{"formula": "the gas-phase abstraction Cu(iPr-amd) + CH3 → Cu(CH3CH(CH2)NC(CH3)NCH(CH3)CH3) + CH4", "case": "iPr-amd: N,N'-diisopropylacetamidinate", "xc": "ωB97X-D3(BJ)", "C-H distance (reacting bond in the first reactant) [Å]": 1.10, "C-H Mayer bond order (reacting bond in the first reactant)": 0.97, "Hirshfeld charge on the Cu in the first reactant [e]": 0.36, "Hirshfeld charge on the C at the reaction site in the first reactant [e]": -0.13}